When Rb2MgZnCl6 [R-3m] is calculated with r2SCAN+rVV10, the EFG Vzz (Zn) is -0.086 ×10²¹ V/m², the asymmetry parameter of the electric field gradient at Zn is 0.00, the magnitude of e²qQ/h at the Zn site is 0.254 MHz and the highest zero-field quadrupole resonance frequency of the Zn nuclei is 0.076 MHz.